Calculated properties

In2TeSe [P4mm] by MACE-MPA-0 (machine-learned potential) → bulk modulus 29 GPa